We ran harmonic transition-state theory on optB88-vdW//rev-vdW-DF2 on the reaction O2* → 2 O* on Rh(211) precovered with 1.7 hfac per nm² (1.78 nm² cell, hfac: hexafluoroacetylacetonate) (remark: the same calculation in rev-vdW-DF2 missed its lab check on clean surfaces' barriers; the layer has a lower arrangement that the search missed; the search may have missed a lower arrangement of the layer; any barrier to entering the layer is left out) and found that its log10 of the reactive sticking coefficient at 300 °C, neglecting site blocking by the layer is 0.0.

When the conversion of one adsorbed N2H4 to 2 adsorbed NH2 species on the ruthenium (0001) surface precovered by CH2CHCH2 at an areal density of 2.9 per nm² (surface cell area 1.02 nm²) is calculated with harmonic transition-state theory on RPBE//rev-vdW-DF2 (remark: any barrier to entering the layer is left out), the log10 of the reactive sticking coefficient at 300 °C, neglecting site blocking by the layer is -8.5.